Computed values

Calculations on a S–Au defect pair (S_Si–Au_Si) in diamond cubic Si [Fd-3m] (charge 0, spin 1/2, about Cs symmetry, nucleus: Si with 4 Si at 2.32 to 2.36 Å, 3.83 Å from the atom with the most spin, mean of 2 alike) with HSE06 hybrid DFT (remark: the isotropic part lacks core polarization) yield a ²⁹Si a_iso of -19.6 MHz and a ²⁹Si anisotropic hyperfine parameter b (with A∥ = a + 2b) of -2.45 MHz.